First-principles data

Task: estimate the r2SCAN, against HSE06's band edges result for a H interstitial defect in ilmenite-type zinc metatitanate [R-3].
Answer: donor transition level below the conduction band minimum 0.87 eV, depth of the deepest CTL from the closest band edge 0.87 eV, acceptor transition level relative to the valence band maximum 3.90 eV and E_f(H_i⁺) at the VBM referenced to H2(g) -1.95 eV

Q: What does r2SCAN, against HSE06's band edges give for a Li interstitial defect in M-yttrium orthotantalate [C2/c]?
A: The donor transition level below the conduction band minimum is 0.92 eV and the depth of the deepest CTL from the closest band edge is 0.92 eV.

Task: estimate the a hydrogen-like model (on r2SCAN's band mass) result for a N vacancy in indium aluminum nitride In2AlN3 [Cmc21] (remark: a hydrogen-like estimate).
Answer: donor transition level below the conduction band minimum 0.02 eV

Q: What does r2SCAN, against HSE06's band edges give for a Rh-on-Si substitution in HgCuAgSiSe4 [I-4]?
A: The donor transition level below the conduction band minimum is 0.11 eV and the depth of the deepest CTL from the closest band edge is 0.11 eV.